r2SCAN predicts that the (31-41) TB in h.c.p. Os has a radius of the largest interstitial hole, to the nearest nucleus of 2.08 Å.
r2SCAN predicts that the Σ43 (556)[1-10] symmetric tilt grain boundary in bcc Mo has a radius of the largest interstitial hole, to the nearest nucleus of 2.13 Å.
r2SCAN gives the Σ11 (441)/(-2-25)[1-10] asymmetric tilt grain boundary in rock-salt MgO a radius of the largest interstitial hole, to the nearest nucleus of 2.63 Å.
r2SCAN predicts that the Σ27 (552)[1-10] symmetric tilt grain boundary in bcc W has a radius of the largest interstitial hole, to the nearest nucleus of 2.11 Å.
r2SCAN predicts that WSi2 (C11b), (433) twin boundary has a radius of the largest interstitial hole, to the nearest nucleus of 2.12 Å.
r2SCAN gives Σ3 (111)/(111)[1-10] symmetric tilt GB of fcc Cu a radius of the largest interstitial hole, to the nearest nucleus of 1.79 Å.
r2SCAN predicts that the (223)[1-10] symmetric tilt CSL boundary (Σ = 17) in B1-phase TaC has a radius of the largest interstitial hole, to the nearest nucleus of 2.00 Å.
r2SCAN gives the Σ9 (110) twist grain boundary in bcc Ta a radius of the largest interstitial hole, to the nearest nucleus of 1.94 Å.
r2SCAN gives the 1/2[1 -1 1](3 1 0) APB in ScAl (CsCl structure) (remark: without spin, though a magnetic state lies lower) a radius of the largest interstitial hole, to the nearest nucleus of 2.02 Å.
r2SCAN gives hcp-Ru symmetric tilt GB, GB plane (11-21), tilt axis [1-100] a radius of the largest interstitial hole, to the nearest nucleus of 1.89 Å.
r2SCAN gives the Σ83 (735)[11-2] symmetric tilt grain boundary in rock-salt TiN a radius of the largest interstitial hole, to the nearest nucleus of 2.04 Å.
r2SCAN predicts that the Σ19 (116)[1-10] symmetric tilt grain boundary in fcc Rh has a radius of the largest interstitial hole, to the nearest nucleus of 2.12 Å.
r2SCAN predicts that the Σ9 (114)[1-10] symmetric tilt grain boundary in fcc Ir (remark: a lower structure may exist) has a radius of the largest interstitial hole, to the nearest nucleus of 2.07 Å.
r2SCAN gives the Σ5 (210)[001] symmetric tilt grain boundary in L12 Al3Sc a radius of the largest interstitial hole, to the nearest nucleus of 2.34 Å.
r2SCAN predicts that the Σ11 (113)[1-10] symmetric tilt grain boundary in CsCl-type RhAl has a radius of the largest interstitial hole, to the nearest nucleus of 2.13 Å.
r2SCAN gives the Σ11 (554)/(-1-18)[1-10] asymmetric tilt grain boundary in fcc Al a radius of the largest interstitial hole, to the nearest nucleus of 2.23 Å.